Calculated properties

- bare (110) face of InP, C atom (in CH3; bonded to 3 H, and to In of the surface) of the adsorbed product of the step InMe3 → InMe2* + Me*, coverage 0.68 per nm²: HSE06 ΔSCF on r²SCAN+rVV10 geometries (remark: not checked against measurements; the product may have lower forms) E_B(C 1s) − E_B(C 1s, C bonded to 3 H and In in gas-phase InMe3) -1.57 eV
- gaseous PtOBr2, name: dibromooxoplatinum: G0W0@ωB97X-D3(BJ)//ωB97X-D3(BJ) (remark: not checked against measurements; a ground state's spin is unsure) binding energy of occupied level 7, counted from the highest, with levels of like energy grouped 11.3 eV, binding energy of occupied level 8, counted from the highest, with levels of like energy grouped 11.5 eV, binding energy of occupied level 9, counted from the highest, with levels of like energy grouped 11.6 eV, binding energy of occupied level 10, counted from the highest, with levels of like energy grouped 12.0 eV, binding energy of occupied level 11, counted from the highest, with levels of like energy grouped 12.0 eV, binding energy of occupied level 12, counted from the highest, with levels of like energy grouped 12.3 eV
- β-Si3N4(0001) surface with 6.0 NH2/nm² and 6.0 NH/nm², reaction N-H* + GeMe4 → N-GeMe3* + CH4 (first ligand exchange), 1.50 nm² cell: r²SCAN+rVV10 calculated pre-reaction bandgap of the thin slab with surface states included 3.70 eV, calculated E_LUMO − E_HOMO of the thin slab in the TS configuration (surface states counted) 3.25 eV, calculated E_gap (thin slab, incl. surface states, after reaction, any gas product removed) 3.71 eV
- gas-phase reaction Ru(acac)2(CO)2 + C6H5OH → Ru(OC6H5)(acac)(CO)2 + Hacac, second reactant: a molecular model of a phenolic hydroxyl; surface modeled: an oxidised carbon mask, or a resist; Hacac: acetylacetone (enol), acac: acetylacetonate: transition-state theory with Eckart tunneling on ωB97M-V//ωB97X-D3(BJ) (remark: not checked against measurements; in ωB97M-V at 300 °C it's limited by the products' separation, so only an upper bound; the new group bends back onto the metal, which a surface may not allow) log₁₀ reaction probability per collision (100 °C, high-pressure limit) -15.2, log₁₀ reaction probability per collision (200 °C, high-pressure limit) -11.9, log₁₀ reaction probability per collision (300 °C, high-pressure limit) -9.7, log₁₀ reaction probability per collision (400 °C, high-pressure limit) -8.2
- aqueous-phase Ga–O bond scission by HF + H3O⁺ in the Ga2O3 model cluster GaF2(H2O)-OGa(OH)2(H2O), 3 further explicit waters, etchant at 1 mol/L, its parts already together, a path on which the metal first binds the new group: ωB97M-V/SMD//B3LYP-D4 (remark: this method missed its lab check; the metal has fewer neighbors than in many solids, so may react far more easily than its film; the metal may hold too few waters; ωB97M-V's barriers on metals are below measured ones; forms with a further bridge, which can be much lower, were left out) in vacuo electronic energy contribution to the free energy of activation at 25 °C 115.4 kJ/mol, continuum solvation contribution to the Gibbs energy of activation at 25 °C -55.2 kJ/mol, zero-point correction to the Gibbs free energy barrier at 25 °C -10.2 kJ/mol, thermal enthalpy term ΔH‡_therm of the Gibbs energy of activation at 25 °C 0.7 kJ/mol, −TΔS contribution to ΔG‡ at 25 °C -2.8 kJ/mol
- α-cristobalite SiO2(101) with a single-silanol density of 4.9 nm⁻², band of the Si-O stretch of O bonded to Mo and Si (mixed with the Mo-O stretch of O bonded to Mo and Si; one mode per cell) at the reacting site after the step O-MoCl4* + NH3 → O-MoCl3(NH2)* + HCl (earlier: MoCl5 binds at O-H and loses Cl as HCl), 1.6 nm² cell: PBEsol (remark: such values missed their lab check in r2SCAN+rVV10; the product may have lower forms) vibrational frequency in the harmonic approximation 975 1/cm
- the reactant complex of the gas-phase oxidative addition WCp2 + HF → WHCp2F, triplet: r²SCAN-D4//ωB97X-D3(BJ) (remark: not checked against measurements; strong spin-orbit coupling is left out) ΔH(298 K) relative to separated reactants -36.7 kJ/mol
- otherwise H-saturated Si(111) surface, band of the twist of SiH2 bonded to Cl and Si (one mode per cell) at the reacting site after the step SiH2Cl2(g) → SiH2Cl* + Cl* (at two neighbouring top atoms (bare Si and bare Si)), 1.2 nm² cell: r²SCAN+rVV10 (remark: the product may have lower forms) vibrational frequency in the harmonic approximation 696 1/cm, harmonic frequency of the deuterated isotopologue (D replacing H) 500 1/cm
- HfZrO4 in Pc, F on O's site next to Y on Hf's site, polar orthorhombic phase, Hf and Zr in alternate (001) planes, charge -2, on the O site with 2 Zr at 2.04 to 2.16 Å and 1 Hf at 2.13 Å: r2SCAN (remark: such values missed their lab check) oxygen 1s initial-state core-level shift (CLS) in binding energy with respect to the pristine crystal, for the one atom with the lower value among 2 inequivalent types 2.2 Å from the center of the defect -0.39 eV, initial-state O 1s core-level shift (CLS, binding-energy scale) from pristine bulk for one atom in the shell 2.2 Å from the defect center, higher in value of the shell's 2 site classes -0.24 eV, oxygen 1s initial-state core-level shift (CLS) in binding energy with respect to the pristine crystal, for the one atom with the lower value among 2 inequivalent types 2.4 Å from the center of the defect -0.65 eV, initial-state O 1s core-level shift (CLS, binding-energy scale) from pristine bulk for one atom in the shell 2.4 Å from the defect center, higher in value of the shell's 2 site classes -0.49 eV, O 1s E_B(defective) − E_B(pristine) in the initial-state picture for an atom 2.6 Å from the defect centre -0.61 eV, oxygen 1s initial-state core-level shift (CLS) in binding energy with respect to the pristine crystal, for the one atom with the lower value among 2 inequivalent types 3.2 Å from the center of the defect -0.51 eV
- (0001) face of 4H-SiC fully covered with OH, one on each surface Si atom, ordered monolayer of the aminosilane C16H21NSi (O-H* + R-SiMe2(NMe2) → O-SiMe2R* + HNMe2, R = biphenyl-4-yl), 2.04 molecules per nm², 1 per cell: rev-vdW-DF2 (remark: this kind of calculation missed its lab check; on the hexagonally stacked one of this polytype's two terraces; the reference surface relaxed to a lower form) film thickness from the topmost atom of the uncoated substrate to the topmost atom of the monolayer, ignoring hydrogen 6.9 Å
- ZnO:Ta (P63mc, [Ta] = 2.6×10²¹ cm⁻³, 6.25% of Zn sites), periodic array of neutral dopants, at the undoped r2SCAN lattice, site symmetry 1, no spin-orbit coupling: LAK on r²SCAN geometries (remark: not checked against measurements; the host is distorted throughout the cell; another form is close in energy, and other methods may prefer it; its carriers are neither clearly free nor bound) conduction-band velocity normalised to the undoped value, after correction for supercell folding, at the energy to which one electron per dopant would fill the band 0.80, conduction-band unfolding weight at the nominal Fermi energy for one electron per impurity 52 %, proportion of conduction-band wavefunction weight on Ta sites at E_F assuming one electron per dopant 18 %, projected weight of the undoped conduction band on the atom to be replaced, at the level one electron per dopant would reach 2.7 %
- gas-phase dissociative electron attachment e⁻ + SbCl3(OMe2) → SbCl2(OMe2) + Cl⁻: PBE0-D3(BJ)//ωB97X-D3(BJ) (remark: not checked against measurements) thermodynamic threshold (T = 0 K) -0.11 eV
- solid W(C8H10O2)(CO)3 (C8H10O2 has SMILES COc1cccc(OC)c1), molecular crystal, space group Pnma, 8 formula units per primitive cell, hypothetical packing copied from the Cr analogue: r²SCAN+rVV10//rev-vdW-DF2 (remark: the same calculation in rev-vdW-DF2 missed its lab check on differences between like compounds) sublimation energy excluding zero-point and thermal contributions 145.3 kJ/mol, sublimation enthalpy at 298 K from the static energy with a −2RT correction 140.3 kJ/mol
- corundum (aluminum oxide), Pb replacing Al (Pb(Al)), net spin 1 μB at charge 0 and 0 μB at charge -1: DD-r²SCAN (remark: such barriers missed their lab check, and real ones can be far lower) ΔE_b for electron capture, q = 0 (classical, from potential energy curves along the configuration coordinate) 1.82 eV, Marcus barrier for conduction-band electron capture by the 0 charge state 2.04 eV
- aminated monoclinic HfO2(001), with 3.8 bridging NH2 and 3.8 bridging OH per nm², F atom (bonded to Mo, and to Hf of the surface; one of 2 alike) of intact adsorbed MoF6, coverage 0.95 per nm²: r²SCAN on r²SCAN+rVV10 geometries (remark: the surface is metastable, as it has a lower form; at best metastable, as a reacted form is lower) initial-state Bader charge of F (no core hole) -0.71 e, Q_Bader of F (final state, incl. core-hole charge) -0.02 e, extra electrons in the adsorbate's Bader volumes with the core hole relative to the ground state (overestimate of charge transfer) 0.22, highest minus lowest initial-state F 1s core-level shift (CLS) among like atoms 0.31 eV
- amorphous InGaZnO4 (cooled at 3 K/ps), O atom (bonded to 2 In and 2 Ga; 3.56 Å from the defect) at an O vacancy (charge +2; the missing O was bonded to 1 In, 1 Ga and 1 Zn; nearest metals In at 2.1 Å, Ga at 2.4 Å, Zn at 2.7 Å, Ga at 3.6 Å and Ga at 3.7 Å): r2SCAN (remark: not checked against measurements; a learned potential made the glass; includes a lasting rearrangement of the glass; without the cell's charged background, about 0.2 eV higher per unit of positive charge; with the core hole its sign may differ) initial-state chemical shift of the O 1s binding energy from its mean in the defect-free film 0.56 eV, initial-state O 1s core-level binding energy shift relative to the same atom in the defect-free structure 0.13 eV
- Ga_i in amorphous Al3O3N, charge +3, mean over cells' lowest sites: r2SCAN (remark: this method missed its lab check; a learned potential made the glass) shortest interatomic distance from Ga 1.85 Å
- substitutional Sc on the S site in freestanding 2H-WS2 monolayer: rev-vdW-DF2 (remark: not checked against measurements) formation energy when neutral, from hcp Sc and α-S 2.33 eV
- amorphous In-Zn-O with In:Zn = 1:3, O atom (bonded to 1 In and 2 Zn; to 1 In and 3 Zn without the defect; 3.43 Å from the defect) at an O vacancy with one H 3.2 Å away (charge -1; as H on metal; the missing O was bonded to 4 Zn; the metals nearest to the vacant site are Zn at 1.5 Å, Zn at 1.6 Å, Zn at 2.0 Å, Zn at 2.7 Å and Zn at 3.2 Å): r2SCAN (remark: such values missed their lab check; a learned potential made the glass; it may ionize in a larger cell; metals trap two of the electrons, and in HSE06 such forms are almost never as stable as charge +1) ¹⁷O quadrupole coupling constant (C_Q) 3.68 MHz, asymmetry η_Q of the quadrupole coupling tensor 0.55
- N on Si's site near the interface of SiO2 on Si0.75Ge0.25(001) strained to Si, 3.8 Å into the Si0.75Ge0.25 from interface 1: HSE06 (remark: one site in one model; this method missed its lab check) E_t − E_v (0/-1), Si0.75Ge0.25 0.43 eV
- the reaction Ni(iPr-dad)2* → Ni(CH3CH(CH3)NCHCHNC(CH3)CH3)(iPr-dad)* + H* on Al/Ni-terminated NiAl(110) precovered with 1.8 CH3CH(CH2)CH3 per nm², 1.64 nm² cell, iPr-dad: 1,4-diisopropyl-1,4-diazabutadiene: RPBE//rev-vdW-DF2 (remark: any barrier to entering the layer is left out) TS energy vs. gas-phase reactant 2.11 eV
- monoclinic zirconium dioxide, C-Al pair (C(O)–Al(Zr)), charge 0, spin 1/2, on the O site with 3 Zr at a mean 2.09 Å, about C1 symmetry, nucleus: Zr with 7 O at 2.06 to 2.29 Å and 1 C at 2.78 Å, 2.78 Å from the atom with the most spin: HSE06 (remark: this charge is never the stable one; the isotropic part lacks core polarization) Zr-91 spin-dipolar hyperfine constant A_dip (A∥ = A_iso + 2A_dip) -2.58 MHz
- wurtzite gallium nitride, Na in an interstitial position (Na(i)), charge +1: PBEsol (partly with r²SCAN force constants) + T-matrix (remark: not checked against measurements; the defect's scattering is probably a little low; a charged defect's resonance can depend on the cell's size) lowest-lying phonon scattering resonance frequency, phase-shift derived, sharp or broad 7.6 THz
- Er/Ta co-substituted rutile TiO2 (1 Er and 1 Ta per 16 f.u., each replacing one Ti), lowest arrangement found, stress-free, space group Cm, the ideal rutile cell's axes a ≤ b: LDA (remark: not checked against measurements; the rutile cell can't hold a distortion that may lower it; functionals disagree on how polar it is; undoped rutile TiO2 comes out much too soft; includes local shifts around the defects) average polar displacement of Ti along a 0.003 Å, site-averaged Ti polar displacement δ_b 0.003 Å, polar displacement parallel to c averaged over titanium sites 0.011 Å